Computed values

Formula	Symmetry	System	Theory	Surface energy [J/m2]
Cd2HgSe2Te	P3m1	(11-20) surface, 6.6 Å film	PET-OMAD-S (machine-learned potential)	0.27